Q: What does SevenNet-0+D3(BJ) (machine-learned potential) give for triclinic As2OSeS (space group P1, #1)?
A: The ΔH$_{f}$ is -0.5 eV per atom.

Task: estimate the r²SCAN result for CsMgAuSe$_{2}$ (space group Cmme, No. 67).
Answer: electron effective mass m* 0.42 m0